First-principles data

gaseous GeHMeCl, name: chlorohydrido(methyl)germanium by binary-encounter-Bethe (BEB) theory on Hartree-Fock orbitals with an ωB97M-V threshold (remark: not checked against measurements) => peak total electron-impact ionization cross section 9.96 Å², electron energy at the peak of the ionization cross section 66 eV